Simulation summary

cubic ordered Mg$_{0.25}$Cd$_{0.75}$S (space group P$\bar{4}$3m, cubic), (100) facet, a half-occupied layer of Cd termination above 2 S, from the bulk band edges / HSE06 / E$_{vac}$ − E$_{CBM}$ 3.73 eV
CuSCN (space group P63mc), (10-10) surface, ending in CuSCN over CuSCN, from the bulk band edges / HSE06 / E$_{vac}$ − E$_{CBM}$ 2.34 eV
orthorhombic Br$_{7}$P (space group Pnma, orthorhombic), (110) facet, Br termination above a half-occupied layer of Br, Br, P, a half-occupied layer of Br, 2 Br and Br, from the bulk band edges / HSE06 / E$_{vac}$ − E$_{CBM}$ 4.33 eV
triclinic C$_{26}$H$_{36}$Cd$_{2}$N$_{2}$S$_{6}$ (space group P$\bar{1}$, triclinic), (001) facet, S (out of CS) termination above H, CdH$_{2}$ (out of CdCH$_{6}$), C, 2 C, C, HS, 2 C, 2 C, HS, H, C, 2 C, C, CdCH$_{6}$, H, CS and CNH$_{2}$, from the bulk band edges / HSE06 / E$_{vac}$ − E$_{CBM}$ 1.90 eV